According to TM, ordered Zr0.75Ti0.25O2 (No. 215) (external pressure of 7.5 GPa) has a hole effective mass m_h* harmonically averaged over directions of 2.259 m0.
According to vdW-DF-C09, Bi2CN2O2 (No. 164) has a hole effective mass m_h* harmonically averaged over directions of 0.980 m0.
At the revTPSS level, Li3La3Pd2PtSi3 (No. 44) (remark: doubtful: the gap is so narrow that the bands may be inverted) shows a hole effective mass m_h* harmonically averaged over directions of 0.390 m0.
At the r2SCAN meta-GGA level, Be2Pb5S5Se2 (No. 8) shows a hole effective mass m_h* harmonically averaged over directions of 0.789 m0.
At the DFT (PBEsol) level, alpha-BaCu2Se2 (ε_biax = -1.2% in the (001) plane) shows a hole effective mass m_h* harmonically averaged over directions of 0.282 m0, a strain energy E_s of 2.361 meV per atom and an average in-plane stress (σ_xx + σ_yy)/2 (tensile > 0) of -1.496 GPa.
At the rVV10 level, C20H10N2 (No. 2) shows a hole effective mass m_h* harmonically averaged over directions of 3.082 m0.
At the mBJ level, Cd4SnSiO8 (P2/m) (remark: doubtful) shows a hole effective mass m_h* harmonically averaged over directions of 5.518 m0.
According to rev-vdW-DF2, C2H6Cl5SeTa (No. 36) (external pressure of 2 GPa) has a hole effective mass m_h* harmonically averaged over directions of 4.140 m0.
At the mBEEF level, tI16-B2CO shows a hole effective mass m_h* harmonically averaged over directions of 0.672 m0.
According to DFT (PBEsol), Ni2SiO4 (No. 227) (-0.5% uniaxial strain parallel to [111]) (remark: doubtful) has a hole effective mass m_h* harmonically averaged over directions of 1.456 m0.
At the r2SCAN meta-GGA level, Rb2SiAsP (No. 46) shows a hole effective mass m_h* harmonically averaged over directions of 0.852 m0.
At the DFT (PBEsol) level, LaGaH4F2 (I4/mmm) (remark: doubtful) shows a hole effective mass m_h* harmonically averaged over directions of 0.517 m0.
According to DFT (PBEsol), ordered In1.5Al0.5O3 (No. 36) (in the unit cell of Lu3AlO6) (remark: doubtful: the gap is so narrow that the bands may be inverted) has a hole effective mass m_h* harmonically averaged over directions of 1.828 m0.
According to AM05, Pb2MoWO8 (No. 82) has a hole effective mass m_h* harmonically averaged over directions of 1.500 m0.
According to DFT (PBEsol), Pb4Sn2SeTe5 (No. 156) (remark: doubtful: the gap is so narrow that the bands may be inverted) has a hole effective mass m_h* harmonically averaged over directions of 0.073 m0.
According to DFT (PBEsol), TiGeSi2O8 (Pm) has a hole effective mass m_h* harmonically averaged over directions of 1.510 m0.
According to SCC-DFTB+LJ (tight binding), C22H12S2 (P21) (at 6 GPa) has a hole effective mass m_h* harmonically averaged over directions of 3.488 m0.
At the r²SCAN+D3(BJ) level, GeClF3 (No. 36) (external pressure of 3 GPa) (remark: doubtful) shows a hole effective mass m_h* harmonically averaged over directions of 3.036 m0.
According to r²SCAN+D3(BJ), Cu2Bi2ZrO4Se2 (No. 139) has a hole effective mass m_h* harmonically averaged over directions of 0.672 m0.
According to HISS, t-HfO2 (remark: doubtful) has a hole effective mass m_h* harmonically averaged over directions of 1.181 m0.
According to r²SCAN+D3(BJ), Ba2BiSb3O8 (No. 8) (remark: doubtful) has a hole effective mass m_h* harmonically averaged over directions of 1.722 m0.
At the GLLB-SC level, AgNCO (No. 11) (external pressure of 1.5 GPa) (remark: doubtful) shows a hole effective mass m_h* harmonically averaged over directions of 1.656 m0.
According to DFT (PBEsol), Cu2InAlO4 (No. 10) ((100) biaxial strain, ε_∥ = +1%, ε_⊥ = 0) (remark: doubtful) has a hole effective mass m_h* harmonically averaged over directions of 1.177 m0.
At the EV93 level, Sr4CaSnS6 (No. 12) (remark: doubtful) shows a hole effective mass m_h* harmonically averaged over directions of 2.704 m0.
According to r2SCAN meta-GGA, Ba2CdS3 (Pnma) has a hole effective mass m_h* harmonically averaged over directions of 0.782 m0.
According to HSE06 hybrid DFT, ilmenite-type ZnTiO3 (ε_biax = +2% in the (0001) plane) (remark: doubtful) has a hole effective mass m_h* harmonically averaged over directions of 1.465 m0.
At the r2SCAN meta-GGA level, Na2Li2SrP2 (No. 166) (remark: doubtful) shows a hole effective mass m_h* harmonically averaged over directions of 0.490 m0.
At the HSE06 hybrid DFT level, Na2ZnSnSSe3 (Cm) (remark: doubtful) shows a hole effective mass m_h* harmonically averaged over directions of 0.865 m0.
According to r²SCAN+D3(BJ), CsNaZnS2 (No. 15) has a hole effective mass m_h* harmonically averaged over directions of 0.923 m0.
According to rSCAN, RbK4CuBi2 (No. 166) has a hole effective mass m_h* harmonically averaged over directions of 0.764 m0.
At the GLLB-SC level, Ca3As2 (No. 194) shows a hole effective mass m_h* harmonically averaged over directions of 1.735 m0.
According to DFT (PBEsol), Pb4ZnS3Se2 (I4mm) (on the lattice of Pb4CdS3Se2) (remark: doubtful: the gap is so narrow that the bands may be inverted) has a hole effective mass m_h* harmonically averaged over directions of 0.763 m0.